First-principles data

According to DFT (r2SCAN), TaNbO5 in Pmn21 (+1.5% uniaxial strain along [001]) has a unit-cell edge length a of 3.807 Å, a lattice parameter b of 3.907 Å, a lattice constant c of 13.18 Å, a density ρ of 5.996 g cm⁻³, a mean nearest-neighbor separation of 1.883 Å and a shortest O–neighbor distance in the first coordination shell of 1.796 Å. At the DFT (PBEsol) level, AuCr$_{2}$GaO$_{4}$ in C2/m, no. 12 (-2% equibiaxial strain in (001)) (remark: not the ground state) shows a unit-cell edge length a of 12.38 Å, a lattice parameter b of 2.869 Å, a lattice constant c of 5.103 Å, a density ρ of 8.023 g cm⁻³, a mean nearest-neighbor separation of 1.978 Å and a shortest O–neighbor distance in the first coordination shell of 1.939 Å. According to DFT-LDA, Hf$_{3}$Nb$_{3}$CrN$_{7}$ in Cm, no. 8 (-1.5% equibiaxial strain in (010)) has a unit-cell edge length a of 10.08 Å, a lattice parameter b of 3.150 Å, a lattice constant c of 9.117 Å, a density ρ of 11.10 g cm⁻³, a mean nearest-neighbor separation of 2.093 Å and a shortest Cr–neighbor distance in the first coordination shell of 1.972 Å. According to DFT (PBEsol), W$_{2}$Nb$_{3}$ in Fmmm, no. 69 has a unit-cell edge length a of 3.204 Å, a lattice parameter b of 4.530 Å, a lattice constant c of 22.94 Å, a density ρ of 12.90 g cm⁻³, a mean nearest-neighbor separation of 2.741 Å and a shortest W–neighbor distance in the first coordination shell of 2.692 Å.